Calculations on the reaction cod* + O* → cyclo[CCH2CH2CHCHCH2CH2CH]* + OH* on Ru(0001) (cod: 1,5-cyclooctadiene) with r²SCAN+rVV10//rev-vdW-DF2 (remark: the same calculation in rev-vdW-DF2 missed its lab check) yield a reaction barrier referenced to the separately adsorbed reactants of 1.35 eV. With RPBE//rev-vdW-DF2, we obtain for the surface reaction MoO2(CH3)Cl* + H* ⟶ MoO2Cl* + CH4* on the Mo(110) slab (remark: the saddle is only one stage's, and another may be higher; DFT didn't follow the whole path) a reaction barrier referenced to the separately adsorbed reactants of 0.77 eV.